Compound & Symmetry & Theory & Calculated energy gap including spin-orbit interaction [eV] \\
\hline
K2Fe5Se5 & I4/m, no. 87 & r2SCAN & 0.23 \\
ordered ZnSe0.875S0.125 & F-43m, no. 216 & HSE06 & 2.40 \\